## In5N4P (R3m), uniaxial strain ε = -2.25% along [0001]
HSE06 results
density of states within about 0.2 eV of the Fermi energy: 0.058 states/eV per atom
strain energy: 5.129 meV atom⁻¹
σ (uniaxial, tension positive): -4.197 GPa

## Zr2Pt2GeSn (R3m)
HLE17 results
orientationally averaged effective hole mass (harmonic average): 0.454 m_e

## Mn6N (P-31m)
RPA@r2SCAN results
heat of formation: -0.12 eV/atom

## Au2Ge2BiSb (Pm), uniaxial strain ε = +0.5% along [001]
r2SCAN results
remark: without LO-TO splitting
top zone-centre optical mode: 149 cm-1